First-principles data

Within r2SCAN + defect scattering theory, substitutional Si (Si_Ta) in the off-centre configuration in TaSi2 in P6_222 (remark: not checked against measurements) is found to have an average residual resistivity per at.% over crystal directions, dilute limit of 60.7 μΩ cm per at.%, a dilute-limit defect resistivity per at.% for current along a of 75.4 μΩ cm per at.% and a specific residual resistivity along the c axis (dilute limit) of 31.5 μΩ cm per at.%.
Within r2SCAN + defect scattering theory, Ti_{Co} in CoSi in P2_13 (remark: not checked against measurements; only the initial slope, as a whole at.% may add far less; may not be converged with the cell's size; it's magnetic in only some functionals) is found to have a residual resistivity increase per at.% of defects, dilute limit of 1710 μΩ cm per at.%.